DFT results

Cd6SSe5 (space group Cmmm)
functional: r2SCAN
remark: doubtful: the average over energy may be far from the value at the Fermi level itself, and can even change the other way
density of states N(E) averaged over approximately EF ± 0.4 eV: 0.217 states/eV per atom

Ag2PdF4, (010) film, about 9 Å thick (on the ordered crystal's own axes), with Br for the outermost F
functional: PBEsol
electron affinity χ: 4.6 eV

zinc-blende GaSb, Mn substitutional on Ga, 1 in 16
functional: HSE06
calculated largest Eg near the Fermi energy: 0.594 eV
calculated energy gap between occupied and unoccupied states: 0.000 eV
highest spin magnetic moment among all atomic sites: 4.324 Bohr magnetons
expt.: undoped GaSb (sphalerite, F-43m): band gap 0.72 eV

Sr2MgMoO6 (space group P-1), Cl substituting for O (site 1 of 3), 1 in 24
functional: HSE06
remark: doubtful
net magnetic moment of the simulation cell (spin only): 1 Bohr magnetons

cubic Sr3ZnN (space group Pm-3m), neutral N monovacancy, 35-atom cell, from the pure elements
functional: PET-OMat-S (machine-learned potential)
ΔEf: 1.2 eV

rhombohedral TiAlN2 (space group R-3m)
functional: HSE06
density of states N(E) averaged over approximately EF ± 0.2 eV: 0.240 states/eV per atom
mean Fermi velocity ⟨vF⟩: 6.744 10⁵ m/s

orthorhombic MgP2 (space group Cmce), Pb substitutional on P (3-fold site), 1 in 48
functional: MS1
remark: doubtful: it includes the strain energy of another functional's geometry
energy of substitution: 2.4 eV

Ba3SrTa2O9 (space group P63/m), neutral Ta vacancy, 30-atom cell
functional: PBEsol+SOC
remark: doubtful: the cell, or its vacuum, may be too small for this result
net magnetic moment of the simulation cell (spin only): 1.002 Bohr magnetons
highest spin magnetic moment among all atomic sites: 0.306 Bohr magnetons

Rh6CoPt2, (100) film, about 11 Å thick (on the ordered crystal's own axes), with Ru for the outermost Rh
functional: PBEsol
mean nearest-neighbor separation: 2.579 Å
thickness excluding van der Waals radii: 9.780 Å
nearest-neighbour distance from a substitution site to the rest of the slab: 2.471 Å

rhombohedral Sc2Mn3Al (space group R-3m), neutral Mn antisite on the Al site, 24-atom cell
functional: MVS
density of states N(E) averaged over approximately EF ± 0.4 eV: 1.065 states/eV per atom
spin polarisation of the electronic states near the Fermi level: -39.44 %
net magnetic moment of the simulation cell (spin only): 29.78 Bohr magnetons
highest spin magnetic moment among all atomic sites: 3.029 Bohr magnetons

tetragonal BaFeCoP2 (space group I-4m2)
functional: PET-OMat-S (machine-learned potential)
second-order elastic constant C44: 52.63 GPa
ν_VRH: 0.218
longitudinal sound speed in the polycrystalline material: 5.311 km/s
transverse sound velocity vt of the polycrystalline aggregate: 3.190 km/s
θD from the mean sound velocity: 400.8 K

LaNi2SbN (space group Cmcm)
functional: r2SCAN
density of states N(E) averaged over approximately EF ± 0.2 eV: 0.643 states/eV per atom

tetragonal Ba2LaTi2O7 (space group I4/mmm), neutral Ti monovacancy, 24-atom cell, from the pure elements
functional: LDA
remark: doubtful: it includes the strain energy of another functional's geometry
ΔEf: 9.8 eV

cubic KCuF3 (space group Pm-3m), Cl substitutional on F, 16.7% Cl
functional: rVV10
density of states N(E) averaged over approximately EF ± 0.4 eV: 0.319 states/eV per atom

NbO-type WN (110) surface, 6.7 Å film
functional: PBEsol
workfunction: 3.6 eV
expt.: WN (phase not stated): work function 5 eV

orthorhombic IrSbS (100) surface (space group Pca21), 9.0 Å film
functional: PBEsol
surface energy per unit area: 1.3 J m-2